First-principles data

formula  theory  remark  result
LaScO3/PbZrO3 heterojunction on PbSnO3(001)  a dielectric-dependent hybrid+SOC  -  valence band offset ΔEv (positive if lower in PbZrO3) -0.851 eV; calculated band gap Eg of LaScO3 6.150 eV; calculated band gap Eg of PbZrO3 3.475 eV
Mg0.6P0.4O1.6/Si interface  dielectric-dependent PBE0  a learned potential made the glass; this method failed its lab check  calculated dielectric film band gap (Eg) 8.398 eV
TiIr3(111) on top of SiC2N4(111)  r²SCAN+rVV10  -  shortest film–substrate distance 2.11 Å
largely disordered Ni3Hf/ZrO2 interface, with 7 O/nm² at the interface  r²SCAN with HSE06 band edges  a learned potential made the glass; doubtful  p-type barrier height 3.675 eV
Hf/CdTe(110)  r²SCAN  -  interfacial energy γ 0.35 J m-2
β-Ga0.75Al1.25O3/β-Ga1.5Al0.5O3 heterojunction on β-Ga0.75Al1.25O3(001)  a dielectric-dependent hybrid+SOC  this method failed a lab check: barrier for holes  valence band offset ΔEv (positive if lower in β-Ga1.5Al0.5O3) -0.182 eV
Y3Si5 on Si(111), with segregated Se  r²SCAN  -  interfacial energy γ 0.18 J m-2
Ir2P/diamond(110)  r²SCAN with HSE06 band edges  this method failed its lab check  n-type barrier height 4.37 eV; p-type barrier height 0.93 eV
R-3 ScCl3(0001) on P63/mmc MoS2(0001)  r²SCAN+rVV10  -  work of separation W_sep 0.23 J m-2; shortest film–substrate distance 3.47 Å; interface dipole Δ -0.05 eV
Pmmn Cu3Al(001) on I4/mmm Sr4P2O(110)  r²SCAN+rVV10  this method failed a lab check: work of separation  work of separation W_sep 1.04 J m-2
cubic ZrO2(111) with a PrMg(111) overlayer  r²SCAN+rVV10 with HSE06 band edges  this method failed a lab check: a barrier's change between two metals on one substrate; 4f levels left out  n-type barrier height 0.58 eV; p-type barrier height 4.41 eV
Pd(111) on LaScO3(010) (orthorhombic perovskite structure)  r²SCAN+rVV10  -  vertical distance across the interface 1.93 Å
LaRu2/InGaP2(110)  r²SCAN  -  interfacial energy γ -1.66 J m-2
crystalline W3TiC4/Al2O3 interface  r²SCAN with HSE06 band edges  a learned potential made the glass; doubtful  p-type barrier height 4.087 eV
Pd(111)/ZrSi(210) (FeB type) interface  r²SCAN+rVV10  -  vertical distance across the interface 1.75 Å
CuAlTe2(001) on top of ZnSnSb2(100)  r²SCAN+rVV10  -  ideal work of separation 1.42 J m-2; shortest cross-interface distance d_min 2.53 Å; interface dipole Δ 0.99 eV
Ge2ON2(110) on top of LaRhO3(110)  r²SCAN+rVV10 with HSE06 band edges  -  valence band offset ΔEv (positive if lower in LaRhO3) -0.65 eV; conduction band offset ΔEc (positive if lower in LaRhO3) 1.66 eV
NdCd(100) on top of WO3(001)  r²SCAN+rVV10  -  shortest film–substrate distance 2.42 Å; interface dipole Δ -2.93 eV
Bi(0001)/K-ended KMgF3(001) (cubic perovskite type) interface  r²SCAN+rVV10  this method failed a lab check: a work of adhesion's change between two substrates  work of separation W_sep 0.15 J m-2; Wad (capped at 2γ_metal) 0.15 J m-2; equilibrium wetting angle θeq 120 °
TaB2/β-Ga2O3(001)  r²SCAN  -  interfacial energy γ 1.35 J m-2
Al3Sc(111)/Mg-ended KMgF3(001) (cubic perovskite type) interface  r²SCAN+rVV10  -  vertical distance across the interface 2.39 Å
In(101) on top of SrMg2As2(0001)  r²SCAN+rVV10  -  shortest film–substrate distance 2.95 Å; interface dipole Δ 0.73 eV
ZnSe(110) on top of cubic La2O3(110)  r²SCAN+rVV10 with HSE06 band edges  -  valence band offset ΔEv (positive if lower in La2O3) 1.70 eV; conduction band offset ΔEc (positive if lower in La2O3) -0.87 eV
Ru(0001)/Ta3N5(011) (pseudobrookite type) interface  r²SCAN+rVV10  this method failed its lab check  work of separation W_sep 2.18 J m-2; Wad (capped at 2γ_metal) 2.18 J m-2; equilibrium wetting angle θeq 109 °